Computed values

[ωB97M-V/SMD//B3LYP-D4 with no outer waters] [Bi(C6H4O2)2]⁻(aq), distorted seesaw, singlet, ligand bound by 4 phenolic O; ligand, in any protonation state: catecholate: HOMO energy = -7.433 eV, LUMO level (possibly a diffuse orbital) = 0.753 eV, Gibbs energy of solvation in a continuum solvent = -255.4 kJ mol⁻¹, molecular dipole moment referenced to the center of mass = 7.54 D
[r2SCAN+rVV10] α-cristobalite SiO2(101) with 4.9 single silanols per nm², band of the Hf-Cl stretch of Cl bonded to Hf (mixed with the motion of the slab's own bonds; 3 modes per cell) at the reacting site after the step Al-O-H* + HfCl4 → Al-O-HfCl3* + HCl (earlier: AlMe3 monomer binds at O-H and loses Me as CH4, then H2O replaces the grafted group's Me with OH, releasing CH4 (twice)), 1.6 nm² cell (remark: such values missed their lab check in r2SCAN+rVV10; the product may have lower forms; less sure, as it couples to atoms that were held): intensity-weighted ⟨ν̃_harm⟩ = 362 cm-1, harmonic band position after H → D exchange = 365 cm-1
[RPBE] adsorbed Ti monomer on Ni(111) stretched biaxially by 1.5%: minimum adatom–Ni distance at the TS of the lowest-barrier hop = 2.17 Å, adatom height at the transition state of the easiest hop, relative to the clean surface's outermost atom = 1.62 Å, Bader charge at the transition state of the lowest-barrier hop = 1.04 e, absolute Hirshfeld spin moment of the adatom at the saddle point of the easiest hop = 0.50 Bohr magnetons
[DLPNO-CCSD(T)/CBS//B3LYP-D4 plus ωB97M-V/SMD solvation] NH3-promoted aqueous hydrolysis of Si(OH)3-H at the Si-H bond, with 3 extra explicit water molecules and 1 M etchant, via an associative route (remark: this method missed its lab check): Gibbs free energy barrier at 25 °C (largest rise from the reactants or any preceding minimum) = 90.7 kJ mol⁻¹, log10 of the pseudo-first-order Eyring rate constant per bond in s⁻¹ at 25 °C and 1 mol/L etchant = -3.1
[TASK] oxygen-vacancy–sulfur complex near the interface of an amorphous Al2O3 film on amorphous InGaZnO4, 0.4 Å into the a-Al2O3 from interface 2 (remark: one site in one model; shallow levels aren't counted; the defect moves or rebonds away from this site; includes a wider rearrangement of the stack; a more oxidized form may be more stable; a charge that is stable in HSE06 wasn't tried in r2SCAN; its depth differs with its charge): most stable defect charge state with the Fermi energy at the amorphous InGaZnO4 valence-band edge = 6 e
[PBE0-D3(BJ)/SMD//B3LYP-D4] the aqueous cleavage of the Si-Ge bond of Si(SiH3)2(OH)-GeH3 (a cluster model of SiGe) by OH⁻, 3 further explicit waters, etchant at 1 mol/L, associative path (remark: this method missed its lab check): ΔG_RC relative to isolated reactants (T = 25 °C) = -19.1 kJ mol⁻¹, G(TS1) − G(separated reactants) for Si–O bond formation with H transfer at 25 °C = 37.0 kJ mol⁻¹, free energy of intermediate 1 (adduct) at 25 °C with respect to the separated reactants = 8.2 kJ mol⁻¹, ΔG(IM2) relative to isolated reactants (bond cleaved, new group on central atom, T = 25 °C) = -12.7 kJ mol⁻¹, Gibbs free energy change at 25 °C from the isolated reactants to the third transition state (transfer of hydrogen) = 0.4 kJ mol⁻¹, G(product complex) − G(separated reactants) at 25 °C = -64.7 kJ mol⁻¹
[HSE06 on r2SCAN+rVV10 geometries] polar orthorhombic (Pca21) Hf0.5Zr0.5O2 with Gd on 12.5% of the cation sites and compensating vacancies on 3.12% of the O sites, (001) film at +2% biaxial strain, one quasi-random Hf14Zr14Gd4O62 cell, lowest unconstrained path found for polarization reversal in 32 formula units (remark: not checked against measurements): switching barrier E_b = 28.1 meV per formula unit
[DD-PBE0 on r2SCAN geometries] Rh interstitial in a-As2Se3, mean over the most stable site of each cell (remark: not checked against measurements; a learned potential made the glass; the guest binds to a flaw of the glass in some cells): charge-state transition level (1+/3+) referenced to the VBM = 0.37 eV, charge-state transition level (1−/1+) referenced to the VBM = 0.89 eV
[ωB97M-V//ωB97X-D3(BJ)] gaseous In(NMe3), name: (trimethylamine)indium (remark: not checked against measurements): adiabatic EA with the anion optimized to a complex of weakly interacting fragments = 0.02 eV, vertical photodetachment energy of the anion (loosely associated fragments) = 0.33 eV
[rev-vdW-DF2] NiSi(010) surface step SiClCH3(ad) → SiCH3(ad) + Cl(ad) (Ni/Si-terminated, cell edges b < a < c) (remark: not checked against measurements): reaction energy for separately adsorbed reactants and products = -0.25 eV
[rev-vdW-DF2] amorphous InGaZnO4 with 6.9 OH per nm², band of the Si-O stretch of O bonded to Ga and Si (one mode per cell) at the reacting site before the step O-Si(SiCl3)Cl2* + H2O → O-Si(SiCl3)Cl(OH)* + HCl (earlier: Si2Cl6 binds at O-H and loses Cl as HCl; SiCl3 = trichlorosilyl), 1.2 nm² cell (remark: not checked against measurements; one small patch, and a learned potential made the glass): I_IR per cell (E ⊥ surface) = 35 km/mol
[r²SCAN] amorphous 3:1:1 indium-gallium-zinc oxide, In atom (bonded to 5 O; 2.89 Å from the defect) at interstitial H (charge +1; as a hydroxyl; nearest metals Zn at 2.4 Å, Zn at 2.4 Å, In at 2.7 Å, In at 2.9 Å and Ga at 3.0 Å) (remark: not checked against measurements; a learned potential made the glass; without the cell's charged background, about 0.2 eV higher per unit of positive charge; with the core hole its sign may differ): In 1s binding energy shift without final-state effects, relative to the In average in the defect-free film = -0.06 eV, initial-state contribution to the In 1s binding energy shift, referenced to the same atom with no defect present = 0.07 eV